DFT results

According to an optimally tuned hybrid with spin-orbit coupling, tetragonal ZrMgN2 (I41/amd) has a computed E_g of 1.5 eV. At the DFT-r2SCAN level, SrNiPt2Al2 (Cmmm) shows an atomic volume of 17 Å³ per atom. At the DFT-PBEsol level, tetragonal RhCaH2 (P4/mmm) shows an ω_ln of 35.4 meV and a λ⟨ω²⟩ of 1062 meV². At the r2SCAN+rVV10 level, Ba2BiScO6 (Fm-3m) shows an atomic volume of 15 Å³ per atom.